A neutral palladium vacancy (VPd) in ScPd<sub>2</sub>Ni in P4/mmm (32-atom supercell, referenced to the pure elements) was studied in PET-OMat-S (machine-learned potential), where its E<sub>f</sub> equals 1.85 eV.